Computed values

PBE gives zinc-blende GaP (F-43m) (remark: doubtful) an electron effective mass of 0.19 m_e. When it is measured, the electron mass is 0.25 m_e (n-type, cyclotron mass, B along [100], pulsed-field cyclotron resonance).
vdW-DF gives antifluorite Li2Te (Fm-3m) (+2.4% uniaxial deformation along [111]) an electron effective mass of 0.27 m_e.
GLLB-SC predicts that α-LiFeO2-type LiInO2 (+2% biaxial strain parallel to (001)) has an electron effective mass of 0.36 m_e.
PBEsol gives rock-salt CsF (Fm-3m) an electron effective mass of 0.40 m_e.
optB88-vdW gives K2MgI4 (I4/mmm) an electron effective mass of 0.58 m_e.
optB88-vdW gives cubic BAs (F-43m) (+0.8% biaxial strain parallel to (111)) an electron effective mass of 0.31 m_e.
PBE gives wurtzite AlN (P63mc) (-2% biaxial strain parallel to (0001)) an electron effective mass of 0.31 m_e.
r2SCAN gives rhombohedral BaTiO3 (-3% uniaxial deformation along [0001]) (remark: doubtful: the result may have an error that comes from the set-up or the analysis) an electron effective mass of 1.12 m_e. As measured, unstrained BaTiO3 (P4mm) has an electron mass of 6.5 m_e.